Computed values

Q: What does r²SCAN give for LaYAuSi3 [Fmmm]?
A: The resistivity–mean free path product along the worst axis is 36.7 ×10⁻¹⁶ Ω m².